DFT results

Task: estimate the PBEsol result for rhombohedral NiAgCu₂ (112̄0) [R3m] (film 6.6 angstroms in thickness).
Answer: work function 4.5 eV

Q: What does PBEsol give for Ga substituting for Sn in EuCdSn [P63mc] (1 in 12)?
A: The lattice constant a is 4.865 Å, the lattice constant c is 7.606 Å, the mean distance from the doped site to its 10 nearest neighbours is 3.155 Å and the change in volume per atom is -0.659 %.